According to r2SCAN0, YHfF<sub>7</sub> in P2<sub>1</sub> has a mean atomic volume of 15.2 Å³ per atom.

At the r2SCAN, from the Fermi surface level, Pd<sub>3</sub>Se<sub>2</sub> in R32 shows a directionally averaged Drude plasma energy of 3.42 eV.

At the Boltzmann equation in the hybrid HSE06 level, ordered Mg<sub>0.2</sub>Zn<sub>0.8</sub>Te in I-4 (temperature: 300) shows an orientation-averaged phonon thermal conductivity at 300 K calculated with the HSE06 hybrid functional of 14.09 W m⁻¹ K⁻¹, a lowest principal lattice thermal conductivity (LTC) at 300 K from an HSE06 phonon BTE calculation of 14.04 W m⁻¹ K⁻¹, a lattice thermal conductivity anisotropy ratio κ<sub>max</sub>/κ<sub>min</sub> at 300 K (BTE, HSE06) of 1.00, an average phonon linewidth-to-frequency ratio at 300 K from the Boltzmann transport equation with HSE06 of 1.01 % and an off-diagonal fraction κ<sub>OD</sub>/κ<sub>L</sub> at 300 K from phonon Boltzmann transport at the HSE06 level of 0.85 %.

At the DFT-r2SCAN level, Mg<sub>3</sub>PtCu<sub>2</sub> in P-3m1 shows a mean atomic volume of 15.3 Å³ per atom.

At the PBEsol, with independent particles level, TiGaSi in Cmcm (gap: HSE06, wavelength: 365, period: 100, width: 30, height: 150) shows a film n at 365 nm of 3.33 and a 365 nm k value of the film of 2.88.

At the DFT-r2SCAN level, Sc2HfN3 in Immm shows a variation of reflectance R with polarisation at 633 nm of 6 points and a CIELAB a* − b* of 67.2.

According to DFT-r2SCAN, IrMnBr6 in R-3 has a magnetization M of 0.50 μB per atom.

According to r2SCAN+rVV10, CaY<sub>4</sub>Hg<sub>2</sub>Te<sub>2</sub> in Cmce has a magnetization M of 0.00 μB per atom.